| compound | symmetry | system | method | remark | result |
|---|---|---|---|---|---|
| ordered CuGa0.5Al0.5TeS | C2, No. 5 | - | r²SCAN | - | volume 22.7 Å³ per atom |
| SrIr3B2 | P6/mmm, No. 191 | - | r²SCAN | - | shear modulus 138 GPa; Young's modulus 347 GPa |
| Mn2Mo3O8 | P63mc | - | r²SCAN | - | calculated band gap 1.10 eV |
| Gd2Ru3Al | P63/mmc, No. 194 | (10-12)-oriented surface | r²SCAN | - | surface energy 1.68 J/m² |
| Cu5Cr2O10 | P-1, No. 2 | - | Boltzmann equation in r²SCAN+U | without scattering by spins | ratio of the best direction's lattice thermal conductivity to the worst's at 300 K by the Boltzmann equation in r2SCAN+U 1.90; lattice thermal conductivity in its worst direction at 300 K by the Boltzmann equation in r2SCAN+U 2.11 W/(m K); mean lattice thermal conductivity in r2SCAN+U at 300 K 2.80 W/(m K) |
| HfSi2O6 | C2/c, No. 15 | - | GGA-PBEsol | - | volume 12.7 Å³ per atom |
| ordered Mg0.8Zn0.2Se | R3m, No. 160 | - | r²SCAN | - | net moment 0.00 μB per atom |
| Ba2IrO5 | Pnma, No. 62 | - | r²SCAN | - | calculated band gap 0.84 eV |
| Ba3CaSi8 | R32 | - | r²SCAN | - | net moment 0.00 μB per atom |
| Sc2TlC | P63/mmc, No. 194 | - | r²SCAN+rVV10 | - | shear modulus 61 GPa; Young's modulus 150 GPa |
| Zr6Pb2O | P4/mnc, No. 128 | (100)-oriented surface | r²SCAN | - | work function 3.35 eV |
| Ba3Sn2O7 | I4/mmm | - | r²SCAN | - | lattice thermal conductivity in its best direction at 300 K by the Boltzmann equation in r2SCAN 6.30 W/(m K) |